First-principles data

Task: estimate the PBE+D3(BJ) result for a sheet of SnBeS2 [Cm] (1 layer).
Answer: mean nearest-neighbor separation 2.219 Å, thickness between the outermost atoms 2.899 Å, cell parameter a 3.574 Å and cell parameter along the b axis 9.676 Å

Task: estimate the PBEsol result for a (11$\bar{2}$0) slab of MoRu intermetallic [P$\bar{6}$m2] (4.1 Å thin film).
Answer: mean nearest-neighbor separation 2.516 Å, distance between the top and bottom atomic planes of the slab 2.509 Å and closest atom–atom distance 2.478 Å

Task: estimate the PBE+D3(BJ) result for a sheet of InSbSe3 [R3m] (1 layer).
Answer: mean nearest-neighbor separation 2.766 Å, thickness between the outermost atoms 6.592 Å and cell parameter a 3.991 Å

Q: What does PBEsol give for the (110) surface of MnCo2Ge [Fm-3m] (4.0 Å film)?
A: The mean nearest-neighbor separation is 2.387 Å, the distance between the top and bottom atomic planes of the slab is 2.252 Å and the closest atom–atom distance is 2.379 Å.

Task: estimate the PBEsol result for an isolated sheet of Pt$_{3}$Te$_{2}$SSe$_{3}$.
Answer: mean nearest-neighbor separation 2.485 Å, thickness between the outermost atoms 2.738 Å, cell parameter a 6.504 Å, S–neighbour distance averaged over the 3 closest atoms 2.381 Å and Te–neighbour distance averaged over the 3 closest atoms 2.633 Å

Task: estimate the rev-vdW-DF2 result for an isolated sheet of InMnPCl [R3m] (layer count 1).
Answer: mean nearest-neighbor separation 2.541 Å, thickness between the outermost atoms 5.296 Å and cell parameter a 3.286 Å

Q: What does PBEsol give for the (010) surface of Bi2Se3 [Pnma] (4.1 Å film)?
A: The mean nearest-neighbor separation is 2.685 Å, the distance between the top and bottom atomic planes of the slab is 2.853 Å and the closest atom–atom distance is 2.679 Å.

Task: estimate the PBEsol result for ordered Cd$_{0.6}$Hg$_{0.2}$Zn$_{0.2}$Te(010) surface [Cm] (6.8 Å thin film).
Answer: mean nearest-neighbor separation 2.704 Å, distance between the top and bottom atomic planes of the slab 4.989 Å and closest atom–atom distance 2.573 Å

Task: estimate the PBE result for the (100) surface of MgIn3 [I4/mmm] (11.5 Å film).
Answer: mean nearest-neighbor separation 3.252 Å, distance between the top and bottom atomic planes of the slab 9.582 Å and closest atom–atom distance 3.183 Å

Task: estimate the PBE result for the (110) surface of rock-salt TiN [Fm-3m] (7.5 Å film).
Answer: mean nearest-neighbor separation 2.030 Å, distance between the top and bottom atomic planes of the slab 5.944 Å and closest atom–atom distance 1.986 Å

Q: What does PBEsol give for a (11$\bar{2}$0) slab of MnNbAs$_{2}$ (manganese niobium arsenide) [P$\bar{3}$m1] (5.1 Å thin film)?
A: The mean nearest-neighbor separation is 2.441 Å, the distance between the top and bottom atomic planes of the slab is 3.743 Å and the closest atom–atom distance is 2.306 Å.

Q: What does PBEsol give for ordered W$_{0.5}$Mo$_{0.5}$N(100) surface [Imm2] (4.3 Å thin film)?
A: The mean nearest-neighbor separation is 2.074 Å, the distance between the top and bottom atomic planes of the slab is 2.679 Å and the closest atom–atom distance is 2.037 Å.

Q: What does r2SCAN+D3(BJ) give for a sheet of BiTeCl [P63mc] (1 layer)?
A: The mean nearest-neighbor separation is 2.969 Å, the thickness between the outermost atoms is 3.379 Å and the cell parameter a is 4.256 Å.

Q: What does PBEsol give for zinc-blende hafnium carbide(110) surface (3.5 Å thin film)?
A: The mean nearest-neighbor separation is 2.052 Å, the distance between the top and bottom atomic planes of the slab is 1.589 Å and the closest atom–atom distance is 2.052 Å.

Q: What does PBE+D3(BJ) give for a sheet of Ta2ZnS4 [P-3m1] (1 layer)?
A: The mean nearest-neighbor separation is 2.476 Å, the thickness between the outermost atoms is 9.259 Å and the cell parameter a is 3.371 Å.

Q: What does PBEsol give for a (010) slab of VNbS$_{4}$ (vanadium niobium sulfide) [Cmmm] (16.6 Å thin film)?
A: The mean nearest-neighbor separation is 2.303 Å, the distance between the top and bottom atomic planes of the slab is 16.18 Å and the closest atom–atom distance is 2.170 Å.